DFT results

In5AlN4P2 (space group P3m1), -1% [11-20] uniaxial strain / DFT (PBEsol) / density of states within about 0.4 eV of the Fermi level: 0.106 states/eV per atom / energy relative to the unstrained cell: 0.538 meV/atom / uniaxial stress, positive in tension: -0.996 GPa
MnB4 (space group Immm), spins parallel / HSE12s / density of states within about 0.4 eV of the Fermi level: 0.052 states/eV per atom / spin polarisation near the Fermi level: -12.01 % / largest spin moment on one atom: 0.875 μB
Cr4Fe2AlGa (space group Pmmn), -3% (010) biaxial strain, out-of-plane dimension fixed / DFT (LDA) / density of states within about 0.4 eV of the Fermi level: 0.767 states/eV per atom
Nb4Co3Ni3Cu2 (space group Pm), (001) biaxial strain, ε = -1.6% / r²SCAN+SOC / density of states within about 0.4 eV of the Fermi level: 1.136 states/eV per atom
Au8Ag3 (space group C2/m), (001) biaxial strain, ε = +3% / DFT (r2SCAN) (remark: doubtful: the k-mesh, or the interpolation on it, may be too coarse) / density of states within about 0.4 eV of the Fermi level: 0.251 states/eV per atom
CoS (space group P63/mmc) / DFT (r2SCAN) / density of states within about 0.4 eV of the Fermi level: 0.966 states/eV per atom
Sc4TeS2 (space group Cmcm) / DFT (LDA) / density of states within about 0.4 eV of the Fermi level: 0.643 states/eV per atom
CaNi2Pd2Ga6 (space group Amm2) / BLYP / density of states within about 0.4 eV of the Fermi level: 0.376 states/eV per atom
HfTiCo2B6 (space group C2/m), at 5 GPa / DFT (r2SCAN) / density of states within about 0.4 eV of the Fermi level: 0.223 states/eV per atom
Nb2Ni (space group Fmmm), Fmm2 ordering / r²SCAN+rVV10 / density of states within about 0.4 eV of the Fermi level: 0.823 states/eV per atom / energy relative to the Fmmm order: 0.000 meV/atom
MoWIr6Ge8 (space group R3) / DFT (r2SCAN) / density of states within about 0.4 eV of the Fermi level: 0.437 states/eV per atom
La4NbSe2S (space group Fmmm) / DFT (PBEsol) / density of states within about 0.4 eV of the Fermi level: 0.937 states/eV per atom
LiFeI4 (space group P2/m), AFM, alternating (001) planes / vdW-DF-cx / density of states within about 0.4 eV of the Fermi level: 0.820 states/eV per atom
Ni6TeSe7 (space group Cm) / hybrid DFT (HSE06) / density of states within about 0.4 eV of the Fermi level: 0.322 states/eV per atom
Nb3Si5C8 (space group P3m1) / rSCAN / density of states within about 0.4 eV of the Fermi level: 0.327 states/eV per atom
V2Fe3Co (space group P63/mmc) / DFT (PBEsol) / density of states within about 0.4 eV of the Fermi level: 1.392 states/eV per atom / spin polarisation near the Fermi level: 9.39 % / largest spin moment on one atom: 0.862 μB